| Formula | Space group | System | Functional | Remark | Result |
|---|---|---|---|---|---|
| hydrogen interstitial (H_i) in amorphous Ga-Sn oxide with Ga:Sn = 1:1 | - | mean across sites | DFT (r2SCAN) | a learned potential made the glass; not checked against measurements | lowest one-hop O–O proton transfer barrier, q = +1 0.64 eV |
| pristine monoclinic WO3(001) slab after adding 3.7 HBr per nm² as adsorbate | - | removal of one surface atom as H2O(g), 1.08 nm² surface cell | RPBE//r²SCAN+rVV10 | not checked against measurements; an upper bound | E_removal (easiest site found, any ligands from the surface) 1.28 eV |
| α-cristobalite SiO2(101) with 4.9 single silanols per nm² | - | band of the bend of OH bonded to Si and Y (one mode per cell) at the reacting site after the step Y-O-H* + HfCl4 → Y-O-HfCl3* + HCl (earlier: YCp3 binds at O-H and loses Cp as CpH, then H2O replaces the grafted group's Cp with OH, releasing CpH (twice)), 1.6 nm² cell | r²SCAN+rVV10 | such values missed their lab check in r2SCAN+rVV10; one OH had gained or lost an atom beforehand, which the equation doesn't show; the product may have lower forms | wave number (harmonic) 976 cm^-1 |
| amorphous In-Ga-Zn-O (In:Ga:Zn = 1:1:2) | - | O atom (bonded to 1 In, 1 Ga and 2 Zn; 2.74 Å from the defect) at an O vacancy with one H 3.7 Å away (charge -1; as H on metal; the missing O was bonded to 2 Ga and 1 Zn; the metals nearest to the vacant site are Zn at 1.4 Å, In at 1.9 Å, Zn at 2.3 Å, Ga at 3.0 Å and Zn at 3.3 Å) | HSE06 on r²SCAN geometries | such values missed their lab check; a learned potential made the glass; metals trap two of the electrons, and in HSE06 such forms are almost never as stable as charge +1 | ¹⁷O quadrupole coupling constant (C_Q) 3.82 MHz |
| monoclinic (P21/c) HfO2 with Al on 6.25% of the cation sites, Gd on 6.25% of the cation sites and compensating vacancies on 3.12% of the O sites | - | stress-free, one quasi-random Hf28Al2Gd2O62 cell | DFT (PBEsol) | not checked against measurements | ⟨ε∞⟩ 4.77 |
| palladium | Fm-3m | I bound to a monovacancy, I neighboring 12 Pd, incl. vacancy formation, μ_I from I2(g) | r²SCAN+rVV10 on rescaled r²SCAN geometries | not checked against measurements; run without spin, though r2SCAN would give the crystal moments | heat of solution without zero-point correction 0.31 eV; dissolution energy with r2SCAN zero-point correction 0.32 eV |
| a single Ni adatom at a close-packed step of Nb(110) | - | - | DFT (PBEsol) | - | E(step foot) − E(terrace) -0.592 eV |
| monoclinic zirconia | - | Ti dopant on a Zr site complexed with a La dopant on a Zr site (Ti_Zr–La_Zr), charge 0, spin 1/2, about C1 symmetry, nucleus: Ti with 6 O at 1.85 to 2.14 Å, part of the defect, 2.89 Å from the atom with the most spin | r²SCAN on HSE06 geometries | a lower, rearranged state exists | atomic spin population (Voronoi partitioning) -0.014 electrons |
| reaction Ir(MeCp)(cod)* → Ir(cyclo[C(CH2)CHCHCHCH])(cod)* + H* on Ir(211) precovered with 7.7 CO per nm² | - | 1.82 nm² cell, cod: 1,5-cyclooctadiene | r²SCAN+rVV10//rev-vdW-DF2 | the same calculation in rev-vdW-DF2 missed its lab check on clean surfaces' barriers; it binds differently on the clean surface | coverage-induced shift of the transition-state energy from its clean-surface value, both relative to the gas phase 3.34 eV |
| silicon-I | - | substitutional Sb impurity complexed with a substitutional Pt impurity (Sb_Si–Pt_Si), charge +1, atom: Sb with 3 Si at 2.50 to 2.56 Å and 1 Pt at 2.55 Å, part of the defect | PBEsol ΔSCF on r²SCAN geometries | such values missed their lab check, which had only other elements; one k-point can split like atoms by about 0.3 eV | Sb 3d core-level binding energy shift relative to substitutional Sb on the Si site in charge state +1 -0.50 eV |
| rock-salt ZnO doped with 25 at.% Mn (cation basis) | - | relaxed lattice parameters and positions (zero stress), one Zn36Mn12O48 SQS, no configurational averaging | r²SCAN+rVV10 | this method missed its lab check; an electronic state is unsure; a structure has almost no gap, so the k-mesh may be too coarse | energy relative to the wurtzite phase 99.2 meV per formula unit |
| Pd adatom on bare InAs(110) | - | - | r²SCAN+rVV10 | this method missed its lab check on barriers; the adatom is metastable, as it's lower once it enters or rearranges the surface; it may sink or react before it hops; it lies within the top layers, so is no ordinary adatom | minimum activation energy for surface diffusion by hopping 0.197 eV; surface migration energy by the hopping mechanism, second easiest direction 1.097 eV |
| rhombohedral lanthanum aluminate | R-3c | Ni dopant on an Al site (Ni_Al), M_tot = 0 μ_B at q = +1, M_tot = 1 μ_B at q = 0 | DFT (r2SCAN) | from an extrapolated curve; such barriers missed their lab check, and real ones can be far lower | classical electron trapping barrier from configuration-coordinate potential energy curves, defect charge +1 before capture 1.43 eV |
| rock-salt Zn0.67Mg0.33O doped with 8.33 at.% Ca (cation basis) | - | relaxed lattice parameters and positions (zero stress), one Zn28Mg16Ca4O48 SQS, no configurational averaging | r²SCAN+rVV10 | - | Zn effective coordination number 5.9; average length of bonds to Zn 2.136 angstrom; Mg effective coordination number 5.9; average length of bonds to Mg 2.111 angstrom; Ca effective coordination number 6.0; average length of bonds to Ca 2.254 angstrom |
| ring-opening reaction of cyclo[C(C)CHCHCHCH]* to adsorbed CHCHCHCHCC over Rh(100) | - | - | rev-vdW-DF2 | this method missed its lab check | transition-state energy relative to the adsorbed reactant 0.81 eV |
| bare amorphous InGaZnO4 | - | C atom (in a molecule with no bond to the surface; bonded to 3 H and Si; C-Si 1.90 Å) of intact adsorbed SiMe4, coverage 0.86 per nm² | r²SCAN ΔSCF on r²SCAN+rVV10 geometries | not checked against measurements; one small patch, and a learned potential made the glass | core-level C 1s binding-energy shift (relative to C bonded to 3 H and Si in gaseous SiMe4) 0.54 eV; initial-state part of the C 1s shift (relative to C bonded to 3 H and Si in gaseous SiMe4) 2.00 eV; final-state (screening) part of the C 1s shift (relative to C bonded to 3 H and Si in gaseous SiMe4) -1.46 eV |
| m-hafnium oxide | - | Mg dopant on a Hf site (Mg_Hf), defect charge +1, spin moment 1 μB, 1×10²⁰ defects per cm³, phonon-electron scattering not included | r²SCAN + T-matrix and Boltzmann transport | this method missed its lab check on dopants that give free carriers; the defect's scattering is probably a little low; leaves out scattering by the defect's spin or reorientation; the host's anharmonic force constants fit less well than usual; rough, as a distortion around the defect is nearly unstable | mean inverse phonon lifetime at 1.5 THz from defect-induced force-constant changes alone 61 ns⁻¹; mean inverse phonon lifetime at 2 THz from defect-induced force-constant changes alone 160 ns⁻¹; mean inverse phonon lifetime at 3 THz from defect-induced force-constant changes alone 96 ns⁻¹; mean inverse phonon lifetime at 4 THz from defect-induced force-constant changes alone 100 ns⁻¹; mean inverse phonon lifetime at 6 THz from defect-induced force-constant changes alone 130 ns⁻¹; mean inverse phonon lifetime at 8 THz from defect-induced force-constant changes alone 140 ns⁻¹ |
| GaN(10-10) with one OH on each top Ga and one H on each top N | - | recoil ejection of Ga(OH) from the surface, single 12.06 eV recoil event, entire Ga(OH) fragment knocked perpendicularly away from the surface, initially held by 3 Ga–N bonds with its Ga atom 2.15 Å lower than the highest atom, lateral cell area 0.99 nm², 0 K | r²SCAN molecular dynamics | - | upward displacement of the Ga(OH) after 10.3 fs 0.52 angstrom; upward displacement of the Ga(OH) after 20.8 fs 1.00 angstrom; upward displacement of the Ga(OH) after 34.3 fs 1.52 angstrom; upward displacement of the Ga(OH) after 50.8 fs 2.02 angstrom; upward displacement of the Ga(OH) after 73.3 fs 2.53 angstrom; upward displacement of the Ga(OH) after 103.3 fs 3.01 angstrom |
| α-alumina | R-3c | interstitial Cu complexed with a N dopant on an O site (Cu_i–N_O), charge +2, spin 1, about C1 symmetry, nucleus: Al with 5 O at 1.81 to 2.03 Å, 1 N at 1.95 Å and 1 Cu at 2.26 Å, 2.26 Å from the atom with the most spin | PBEsol on HSE06 geometries | - | ²⁷Al nuclear quadrupole coupling constant (NQCC) -7.18 MHz; atomic spin population (Voronoi partitioning) -0.002 electrons |
| reaction Al(EtCp)(CH3)2* → Al(CH3)2* + (EtCp)* on Al-terminated Ni2Al3(10-11) | - | - | RPBE//rev-vdW-DF2 | an adsorbate's ring lies on the surface, and has nearly left its metal | transition-state energy relative to the adsorbed reactant 0.36 eV |
| Zn and Ge co-doped wurtzite GaN (16.7% and 16.7% of cation sites, respectively) | - | zero external stress, single Ga32Zn8Ge8N48 SQS cell, concerted ferroelectric switching via layered hexagonal geometry | DFT (PBEsol) | the same calculation in r2SCAN+rVV10 missed its lab check; real films switch at far lower fields | theoretical intrinsic coercivity from the steepest slope of the polarization-reversal path, forward 38.6 MV/cm; intrinsic switching field from the maximum slope of the energy path, backward 38.3 MV/cm |
| amorphous In-Ga-Zn-O (In:Ga:Zn = 2:3:1) | - | Ga atom (with a share of the trapped electrons; neighbours O at 1.87, 1.92 and 1.96 Å; nearest metal In at 3.07 Å; 1.59 Å from the defect) at an O vacancy (charge 0; the missing O was bonded to 2 In and 2 Ga; nearest metals Ga at 1.6 Å, In at 2.0 Å, In at 2.2 Å, Ga at 2.2 Å and Zn at 3.5 Å) | r²SCAN ΔSCF | not checked against measurements; a learned potential made the glass | ΔEB(Ga 2p) with respect to the pristine-film Ga average 0.01 eV |
| S-covered Cu(100) at a coverage of 15.8 S atoms/nm², starting from the clean surface | - | 1.01 nm² surface cell | r²SCAN+rVV10 | a rebuilt layer, which a real surface needn't reach | number of cleaved back bonds in the supercell 76 |
| Si0.5Ge0.5(100)-(2×1), with one Cl on each dimer atom | - | etch step H(g) → H (on its neighbour Si), with the surface's Si-Si parted (the first reaction of H• near the Si-Si back bond of (*Ge)(*GeCl)(*Si)SiCl), 1.22 nm² surface cell | r²SCAN+rVV10 | not checked against measurements; one random arrangement of the alloy | reactant adsorption energy before reaction (negative means binding) -0.07 eV; reaction energy relative to the separated reactants -1.02 eV |